Computed values

titanium ruthenium boride (TiRu3B2) in Pmc21, no. 26 was studied in DFT (r2SCAN), where its E_form equals -0.49 eV atom⁻¹.